Simulation summary

* bare C54-TiSi2(001), C atom (bonded to H, 2 C and Hf, and to Ti of the surface) of intact adsorbed HfCp(NMe2)3, coverage 0.64 per nm²: PBEsol ΔSCF on r2SCAN+rVV10 geometries (remark: not checked against measurements; the thin slab distorts; the surface is metastable, as it has a lower form; partly dissociated, with a bond stretched by over 18%; at best metastable, as a reacted form is lower) core-level C 1s binding-energy shift (relative to C bonded to H, 2 C and Hf in gaseous HfCp(NMe2)3, after adding the adsorbate-free surface's work function) -1.62 eV
* AlN(0001) with 0.75 F per top-layer Al atom, C atom (bonded to 2 C and N) of intact adsorbed aniline, adsorption density 1.00 nm⁻²: r2SCAN ΔSCF on r2SCAN+rVV10 geometries (remark: not checked against measurements; the slab has an unscreened polarization field; a bond of the surface opens) C 1s binding energy shift vs. C bound to N and 2 C in gaseous aniline 1.40 eV, initial-state part of the C 1s shift (relative to C bonded to N and 2 C in gaseous aniline) 3.03 eV, final-state (screening) part of the C 1s shift (relative to C bonded to N and 2 C in gaseous aniline) -1.63 eV
* bare Mo(110), C atom (bonded to N and 3 C; one of 2 alike) of intact adsorbed SiH2(NHtBu)2, coverage 0.65 per nm²: PBEsol ΔSCF on r2SCAN+rVV10 geometries (remark: not checked against measurements; at best metastable, as a reacted form is lower) core-level C 1s binding-energy shift (relative to C bonded to N and 3 C in gaseous SiH2(NHtBu)2, after adding the adsorbate-free surface's work function) -0.26 eV
* fluorinated (-111) face of monoclinic-phase HfO2 carrying 18.3 fluorine atoms per square nanometer, C atom (bonded to 3 H, and to Hf of the surface) of intact adsorbed InMe3, adsorption density 0.76 nm⁻²: PBEsol ΔSCF on r2SCAN+rVV10 geometries (remark: not checked against measurements; the surface is metastable, as it has a lower form; partly dissociated, with a bond stretched by over 18%; at best metastable, as a reacted form is lower; a bond of the surface opens) C 1s core-level shift relative to C bonded to 3 H and In in gas-phase InMe3 0.48 eV
* clean β-Si3N4(0001) surface, C atom (in C3H7O; bonded to H, O and 2 C) of reacted iPrOH (split into C3H7O (on Si) and H (on N)), adsorption density 0.67 nm⁻²: r2SCAN ΔSCF on r2SCAN+rVV10 geometries (remark: not checked against measurements; the surface is metastable, as it has a lower form; other products may be lower) C 1s core-level shift (CLS) vs. C bonded to H, O and 2 C in gas-phase iPrOH -0.70 eV, initial-state part of the C 1s shift (relative to C bonded to H, O and 2 C in gaseous iPrOH) 0.53 eV, final-state (screening) part of the C 1s shift (relative to C bonded to H, O and 2 C in gaseous iPrOH) -1.23 eV
* hydroxylated α-Al2O3(0001), with 15.3 bridging OH per nm², C atom (in a molecule with no bond to the surface; bonded to 2 H and 2 C) of intact adsorbed EtCOOH, coverage 0.73 per nm²: r2SCAN ΔSCF on r2SCAN+rVV10 geometries (remark: not checked against measurements) core-level C 1s binding-energy shift (relative to C bonded to 2 H and 2 C in gaseous EtCOOH) -1.11 eV, initial-state part of the C 1s shift (relative to C bonded to 2 H and 2 C in gaseous EtCOOH) -0.37 eV, final-state (screening) part of the C 1s shift (relative to C bonded to 2 H and 2 C in gaseous EtCOOH) -0.74 eV
* amorphous SiO2 surface with OH at an areal density of 4.1 nm⁻², C atom (in C4H12NSi; bonded to 2 H, N and C; one of 2 alike) of the adsorbed product of the step O-H* + SiH2(NEt2)2 → O-SiH2(NEt2)* + HNEt2, adsorption density 0.69 nm⁻²: HSE06 ΔSCF on r2SCAN+rVV10 geometries (remark: not checked against measurements; one small patch, and a learned potential made the glass; the surface is metastable, as it has a lower form; the product may have lower forms) C 1s core-level shift (CLS) vs. gas-phase BDEAS C bonded to 2 H, N and C -0.02 eV
* bare Ru(0001), C atom (bonded to 2 H, C and P) of intact adsorbed BuPO3H2, coverage 0.63 per nm²: PBEsol ΔSCF on r2SCAN+rVV10 geometries (remark: not checked against measurements) core-level C 1s binding-energy shift (relative to C bonded to 2 H, C and P in gaseous BuPO3H2, after adding the adsorbate-free surface's work function) -0.81 eV
* hydroxylated rutile SnO2(110), with 4.7 terminal OH and 4.7 bridging OH per nm², C atom (in C2H8NOSn; bonded to 3 H and N; one of 2 alike) of the adsorbed product of the step (O)2Sn(NMe2)2* + H2O → (O)2Sn(NMe2)(OH)* + HNMe2 (earlier: Sn(NMe2)4 binds at O-H and loses NMe2 as HNMe2, then the grafted group loses NMe2 as HNMe2 to another O-H), coverage 0.78 per nm²: PBEsol ΔSCF on r2SCAN+rVV10 geometries (remark: not checked against measurements; one NMe2 had taken a further hydrogen beforehand, which the equation doesn't show; the product may have lower forms) C 1s core-level shift relative to C bonded to 3 H and N in gas-phase Sn(NMe2)4 0.22 eV
* uncovered (100) face of Si0.5Ge0.5, reconstructed into asymmetric dimers with primitive (2×2) periodicity, C atom (bonded to H and 2 C; one of 5 alike) of intact adsorbed aniline, adsorption density 0.82 nm⁻²: HSE06 ΔSCF on r2SCAN+rVV10 geometries (remark: not checked against measurements; one random arrangement of the alloy; less sure, as electrons probably drifted into a level that the hole pulls down) C 1s XPS binding-energy shift w.r.t. C bonded to H and 2 C in gas-phase benzenamine, averaged over 5 such atoms 0.16 eV
* (0001) face of wurtzite-structure ZnO after hydroxylation, carrying 5.6 OH bridges per nm², C atom (bonded to 3 F and C; one of 2 alike) of intact adsorbed hexafluoroacetylacetone (enol), adsorption density 0.92 nm⁻²: r2SCAN ΔSCF on r2SCAN+rVV10 geometries (remark: not checked against measurements; the slab has an unscreened polarization field; a bond of the surface opens) C 1s BE shift relative to the free Hhfac molecule (C bonded to 3 F and C), 2-atom average -3.76 eV, initial-state part of the C 1s shift (relative to C bonded to 3 F and C in gaseous Hhfac, a mean over 2 such atoms) -2.54 eV, final-state (screening) part of the C 1s shift (relative to C bonded to 3 F and C in gaseous Hhfac, a mean over 2 such atoms) -1.22 eV
* 4H-SiC substrate with its polar faces covered by nitrided SiO2, C atom (bonded to 4 Si at 1.81 to 1.87 Å; 2.8 Å from the defect's centre; 1.5 Å into the 4H-SiC from the interface at the Si face (0001) of 4H-SiC) at interstitial H (charge -1; 0.7 Å into the amorphous SiO2 from the interface at the Si face (0001) of 4H-SiC) in a stack: PBEsol ΔSCF on HSE06 geometries (remark: atoms' shifts narrowly missed their lab check; one small model of the interface) C 1s core-level shift (CLS) referenced to the average binding energy inside the 4H-SiC with the defect absent -0.92 eV, C 1s initial-state shift with respect to the average binding energy in the interior of the 4H-SiC without the defect -1.06 eV, core-hole screening component of the carbon 1s XPS shift from the mean peak position inside the 4H-SiC without the defect 0.14 eV